Computed values

crystal	theory	magnitude of the CH₃CN adsorption energy [kJ/mol]	mass density [g/cm³]	restricting pore diameter [Å]
hafnium in silica of framework type OFF containing 2 germanium atoms	PBE-D3	96.4	1.84	6.0